Simulation summary

crystal & symmetry & system & theory & remark & result & measured \\
\hline
MnSrSi & P4/nmm & - & DFT (PBEsol) & - & volume 23.2 Å³ per atom & - \\
Sn$_2$CuAu & C2/m & - & PET-OMAD-S (machine-learned potential) & - & shear modulus (Hill average) 27.72 GPa; Young's modulus (Hill average) 74.97 GPa; Poisson's ratio (Hill average) 0.353; longitudinal speed of sound in a polycrystal 3.463 km/s; transverse speed of sound in a polycrystal 1.653 km/s; elastic Debye temperature 202.6 K & - \\
NbTaLi$_2$O$_6$ & C2 & (001) in-plane biaxial strain of +1.5% & DFT (PBE) & doubtful & electron effective mass 3.44 electron masses & - \\
α-rhodium(III) oxide & - & (0001) in-plane biaxial strain of +3% & hybrid DFT (HSE06) & - & calculated band gap 2.19 eV & unstrained Rh2O3 (I, R-3c): band gap 1.4 eV \\